Computed values

RPBE at r²SCAN's lattice gives the C-Hf pair (C(Si)–Hf(Si)) in quartz (SiO2) in No. 154 (charge +1, C1 symmetry) a ⟨d(C–O)⟩ over 2 O neighbors of the defect C of 1.281 angstrom.

PBEsol at r²SCAN's lattice gives the C-Ta pair (C(O)–Ta(Hf)) in monoclinic HfO2 in No. 14 (charge +3, at a 3-fold site of O, C1 symmetry) (remark: the structure may be metastable in r2SCAN) a ⟨d(C–O)⟩ over 2 O neighbors of the defect C of 1.507 angstrom.

DFT-r2SCAN predicts that C at an interstitial site in beta-Ga2O3 (charge +2, C1 symmetry) has a ⟨d(C–O)⟩ over 2 O neighbors of the defect C of 1.286 angstrom and a total spin magnetic moment of 0 Bohr magnetons.

RPBE at r²SCAN's lattice predicts that the Al-C pair (Al(In)–C(O)) in bixbyite In2O3 (charge +4, C1 symmetry) (remark: further local modes may be missing) has a ⟨d(C–O)⟩ over 2 O neighbors of the defect C of 1.287 angstrom and a ⟨d(Al–O)⟩ over 3 O neighbors of the defect Al of 1.776 angstrom.

PBEsol at r²SCAN's lattice gives the C-Si pair (C(O)–Si(Zr)) in baddeleyite (ZrO2) (charge +2, at a 3-fold site of O, C1 symmetry) a ⟨d(C–O)⟩ over 2 O neighbors of the defect C of 1.431 angstrom and a ⟨d(Si–O)⟩ over 2 O neighbors of the defect Si of 1.760 angstrom.

RPBE at r²SCAN's lattice gives the C-Ca pair (C(Al)–Ca(Al)) in α-Al2O3 (charge 0, C1 symmetry) a ⟨d(C–O)⟩ over 2 O neighbors of the defect C of 1.277 angstrom.

DFT-r2SCAN predicts that the C-Si pair (C(O)–Si(Hf)) in HfZrO4 in No. 7 (polar orthorhombic phase, Hf and Zr in alternate (001) planes, charge +4, at a 4-fold site of O, C1 symmetry) has a ⟨d(C–O)⟩ over 2 O neighbors of the defect C of 1.280 angstrom, a ⟨d(Si–O)⟩ over 2 O neighbors of the defect Si of 1.666 angstrom and a total spin magnetic moment of 0 Bohr magnetons.